Calculations on an O atom (bonded to 2 In and 2 Zn; 3.93 Å from the defect) at interstitial H (charge +1; as a hydroxyl; nearest metals Zn at 2.5 Å, In at 2.6 Å, In at 2.6 Å, In at 2.7 Å and Ga at 2.9 Å) in InGaZnO$_4$ (amorphous, low density, 5.53 g/cm³) with DFT-r2SCAN (remark: such values missed their lab check; a learned potential made the glass) yield a nuclear quadrupole coupling constant C_Q of ¹⁷O of -1.75 MHz and an EFG tensor asymmetry of 0.82.
Calculations on an O atom (neighbours Ga at 1.86 Å (which has 4 O), Ga at 2.06 Å (4 O), In at 2.18 Å (6 O), In at 2.33 Å (6 O); 2.35 Å from the defect) at an O vacancy (charge 0; the missing O was bonded to 1 In and 2 Ga; nearest metals Ga at 1.6 Å, In at 1.7 Å, Ga at 2.4 Å, Zn at 2.6 Å and In at 3.4 Å) in amorphous InGaZnO_x (In/Ga/Zn molar ratio 3/1/1) with LAK on r2SCAN geometries (remark: such values missed their lab check; a learned potential made the glass) yield a nuclear quadrupole coupling constant C_Q of ¹⁷O of -2.07 MHz and an EFG tensor asymmetry of 0.57.